With r2SCAN+rVV10, we obtain for the band of the Zr-O stretch of OH bonded to Zr (mixed with the bend of OH bonded to Zr; 2 modes per cell) at the reacting site before the step Zr-O-H* + HfCl4 → Zr-O-HfCl3* + HCl (earlier: ZrCl4 binds at O-H and loses Cl as HCl, then H2O replaces the grafted group's Cl with OH, releasing HCl (three times)) on hydroxylated (101) face of α-cristobalite SiO₂ with 4.9 OH nm⁻² present as single silanols (slab model with a cell area of 1.6 nm²) an avg. bond length (stretching bonds) of 2.034 Å and a bond-projected interatomic force constant in Cartesian coordinates of 13.4 eV/Å².